Task: estimate the r2SCAN result for YScB₂O₆ (P-1).
Answer: K_0 183 GPa

Task: estimate the r2SCAN+rVV10 result for Tl₂Te (P6₃/mmc).
Answer: K_0 30 GPa

Task: estimate the r2SCAN result for YZrMnB₆ (Pbam).
Answer: K_0 231 GPa

Task: estimate the r2SCAN result for LiMnTaS3 (P3m1).
Answer: K_0 78 GPa